Computed values

crystal  space group  functional  electronic permittivity in HSE06
monoclinic TmLuO2(O2)  No. 11  HSE06, on the structure from r2SCAN+rVV10  3.65
rhombohedral Ni15VSi8O32  No. 166  HSE06, on the structure from r2SCAN+U  3.81
orthorhombic PNF2  No. 36  HSE06, on the structure from r2SCAN+rVV10  2.25